Simulation summary

r2SCAN+rVV10 gives monoclinic HfO2, space group P21/c, doped with aluminum (6.25% of cation sites) and containing 1.56% compensating oxygen vacancies (epitaxially strained to the (001) plane of the polar phase at 0% biaxial strain, in its own lowest-energy orientation, single Hf30Al2O63 SQS) (remark: not checked against measurements) a ΔE relative to the polar Pca2_1 film of -30.8 meV per formula unit.
HSE06-D3(BJ)//r2SCAN+rVV10 with a ωB97M-V cluster correction gives the etch step (*N)2(*NH)SiF + HF(g) + HF(g) → (*N)(*NH)SiF2 + *NH + HF(g) (HF breaking the Si-N back bond (to *N), with a second HF as the proton's relay) on β-Si3N4(0001) with 6.0 × 10¹⁴ OH/cm² and 6.0 × 10¹⁴ NH/cm² (supercell cross-section 1.50 nm²) (remark: not checked against measurements; a better way to the gas may need less; the surface is metastable, as it has a lower form) a desorption energy of the gas-phase product of 0.25 eV.